First-principles data

At the PBEsol level, a neutral Mg antisite on the Sr site (MgSr) in Sr2MgGa3Sn4 (P-4m2) (30-atom cell) shows a density of states within about 0.4 eV of the Fermi level of 0.393 states/eV per atom.

At the N12 level, a neutral missing S atom (VS) in NpS (Pm-3m) (32-atom cell) shows a density of states within about 0.4 eV of the Fermi level of 2.508 states/eV per atom, a spin polarisation near the Fermi level of 84.36 %, a net spin moment of the cell of 73.59 μB and a largest spin moment on one atom of 4.302 μB.

At the HSEsol level, Pt substituting for Ir (next to 6 Gd and 3 In) in GdIrIn (P31m) (1 in 9) shows a density of states within about 0.4 eV of the Fermi level of 0.524 states/eV per atom, a spin polarisation near the Fermi level of 10.24 %, a net spin moment of the cell of 64.67 μB and a largest spin moment on one atom of 7.123 μB.

According to optB88-vdW, a substitutional Tl impurity at the Al site (TlAl) (site 2 of 4) in ScHf3Al8 (Cm) (1 in 24) has a density of states within about 0.4 eV of the Fermi level of 0.371 states/eV per atom.

According to BEEF-vdW, a neutral missing Bi atom (VBi) in USbBi (P4/nmm) (24-atom cell) has a density of states within about 0.4 eV of the Fermi level of 1.900 states/eV per atom, a net spin moment of the cell of 0.005 μB and a largest spin moment on one atom of 2.247 μB.

At the r²SCAN+rVV10 level, a substitutional Co impurity at the Pt site (CoPt) (4-fold site) in Ba2Pt3CuGe4 (C222) (1 in 9) shows a density of states within about 0.4 eV of the Fermi level of 0.512 states/eV per atom.

At the HSE12s level, Pd7ZnSb2As2 (C2/m) shows a density of states within about 0.4 eV of the Fermi level of 0.344 states/eV per atom.

According to r2SCAN, YCo2Ge2 (Cmme) has a density of states within about 0.4 eV of the Fermi level of 0.695 states/eV per atom.

According to r2SCAN, a neutral missing N atom (VN) (site 4 of 5) in Ta3W5C3N5 (Pm) (32-atom cell) has a density of states within about 0.4 eV of the Fermi level of 0.379 states/eV per atom.

According to PBEsol, Mn substituting for Al (site 1 of 2) in D022 VAl3 (I4/mmm) (16.7% Mn) has a density of states within about 0.4 eV of the Fermi level of 0.782 states/eV per atom, a spin polarisation near the Fermi level of 17.35 %, a net spin moment of the cell of 3.261 μB and a largest spin moment on one atom of 2.679 μB.

According to r2SCAN, a substitutional Mg impurity at the Al site (MgAl) in Nb2AlC MAX phase (25% Mg) has a density of states within about 0.4 eV of the Fermi level of 0.408 states/eV per atom.

At the r2SCAN level, a neutral missing Zn atom (VZn) (4-fold site) in Sr2Ag4Zn3In (P-4m2) (30-atom cell) shows a density of states within about 0.4 eV of the Fermi level of 0.449 states/eV per atom.

At the TPSS level, a neutral Au antisite on the Rh site (AuRh) in Y3Rh2AuIn3 (P31m) (27-atom cell) shows a density of states within about 0.4 eV of the Fermi level of 0.618 states/eV per atom.

According to PBEsol, a neutral Pd vacancy in Sc2Pd2Ga (Immm) (30-atom cell) has a density of states within about 0.4 eV of the Fermi level of 0.745 states/eV per atom.

According to HSE06, a neutral Zn interstitial in Sr2PdZn (R3m) (28-atom cell) has a density of states within about 0.4 eV of the Fermi level of 0.538 states/eV per atom.

At the OFR2 level, Ti5NbC2N4 (P3m1) shows a density of states within about 0.4 eV of the Fermi level of 0.346 states/eV per atom.